First-principles data

r2SCAN on r2SCAN+rVV10 geometries run on 2H-MoTe₂:V (P63/mmc, [V] = 4.1×10²⁰ cm⁻³, 3.12% of Mo sites), periodically doped bulk layered solid, neutral dopants, cell held at the pristine r2SCAN+rVV10 size and shape, no spin-orbit interaction (remark: not checked against measurements) finished: V character of the CBM = 2.1 %, conduction-band-edge spin splitting ΔEc (minority − majority) = 0.003 eV